PtAg2Au2 in Cm
functional: LDA
density of states within about 0.2 eV of the Fermi level: 0.319 states/eV per atom